DFT results

Calculations on near-interfacial V_O in an amorphous HfO2/In3GaZn2O8 bilayer, both layers amorphous (layer: amorphous HfO2, distance from interface 1: 0.4 Å, bonded atoms: 2 Hf + 1 In + 1 Zn) with DFT-r2SCAN (remark: one site in one model; a metastable level in HSE06; the same calculation in HSE06 missed its lab check) yield an ε(+1/0) − E_VBM, a-In3GaZn2O8 of 0.88 eV.